Calculated properties

Compound & Symmetry & System & Method & Result \\
\hline
AgCO3 & R-3c & - & r2SCAN & cell parameter a 4.964 Å; cell length c 16.03 Å; volumetric mass density 4.891 g cm⁻³; average nearest-neighbour interatomic distance 1.489 Å; mean interatomic distance between silver and its 6 nearest neighbouring atoms 2.294 Å \\
NbS2H & - & sheet, two layers, turned 180°, S over Nb & HSE06+D3 & cell parameter a 3.298 Å; thickness d from the bottommost to the topmost atom 9.604 Å; interlayer separation d (center to center) 6.361 Å \\